First-principles data

Q: What does rev-vdW-DF2//r2SCAN+rVV10 give for the reaction Al(HCOO)* + F* + HCOOH(g) → Al(HCOO)2* + HF(g) at the added Al atom (originally bonded to 5 F) on α-AlF3(01-12) with a single AlF3 ad-unit (simulation cell with a 1.92 nm² cross-section parallel to the surface) (remark: not checked against measurements; a state may be metastable)?
A: The ligand-uptake reaction energy is -0.79 eV.

Task: estimate the rev-vdW-DF2//r2SCAN+rVV10 result for the reaction Al(acac)2* + F* + Hacac(g) → Al(acac)3* + HF(g) at a top Al atom (originally bonded to 3 F and 3 O) on fluorinated α-Al2O3(0001) with 10.2×10¹⁴ F/cm² (surface: rebuilt, cell area: 1.37 nm²) (remark: not checked against measurements; a state may be metastable; crowded by its periodic images; the starting site has a lower form; the surface has many rebuilt forms, and lower ones may exist).
Answer: ligand-uptake reaction energy 0.29 eV

Task: estimate the ωB97M-V//r2SCAN+rVV10 result for the reaction Zn(SCH3)* + CH3SH(g) → Zn(SCH3)2* + H* (on O) at a top Zn atom (originally bonded to 3 O) on bare wurtzite ZnO(10-10) (1.34 nm² cell) (remark: not checked against measurements; a state may be metastable).
Answer: ligand-uptake reaction energy -1.84 eV

Q: What does ωB97M-V//r2SCAN+rVV10 give for the reaction Ga(NMe2)* + F* + Ga(NMe2)3(g) → Ga(NMe2)2* + GaF(NMe2)2(g) at a top Ga atom (originally bonded to 3 F and 2 O) on (010) surface of fluorinated β-Ga2O3, 11.6 F atoms/nm² (simulation cell with a 1.37 nm² cross-section parallel to the surface) (remark: not checked against measurements; a state may be metastable; the surface is metastable, as it has a lower form)?
A: The ligand-uptake reaction energy is -0.28 eV.

Q: What does HSE06-D3(BJ)//r2SCAN+rVV10 give for the reaction In(C2H5)2* + F* + C2H6(g) → In(C2H5)3* + HF(g) at a top In atom (originally bonded to 3 O and 3 F) on fluorinated bixbyite In2O3(111) with 3.4 F/nm² (simulation cell with a 1.78 nm² cross-section parallel to the surface) (remark: not checked against measurements; a state may be metastable)?
A: The ligand-uptake reaction energy is 2.34 eV.

Task: estimate the ωB97M-V//r2SCAN+rVV10 result for the reaction ZrH3* + F* + H2(g) → ZrH4* + HF(g) at a top Zr atom (originally bonded to 6 F) on (100) crystal plane of beta-phase ZrF4, as a surface (simulation cell with a 1.54 nm² cross-section parallel to the surface) (remark: not checked against measurements).
Answer: ligand-uptake reaction energy 2.09 eV

Task: estimate the RPBE//r2SCAN+rVV10 result for the reaction HfI3* + F* + SiI4(g) → HfI4* + SiFI3(g) at a top Hf atom (originally bonded to 5 F and 1 O) on amorphous HfO2 with 6.7 F per nm² (1.19 nm² cell) (remark: not checked against measurements; a state may be metastable; one patch of a glass that a learned potential made; the surface is metastable, as it has a lower form).
Answer: ligand-uptake reaction energy 0.04 eV

Q: What does r2SCAN+rVV10 give for the reaction Ga* + F* + Hhfac(g) → Ga(hfac)* + HF(g) at the added Ga atom (originally bonded to 6 F) on GaF3(01-12) plus one GaF3 unit (simulation cell with a 2.01 nm² cross-section parallel to the surface) (remark: not checked against measurements)?
A: The ligand-uptake reaction energy is -0.55 eV.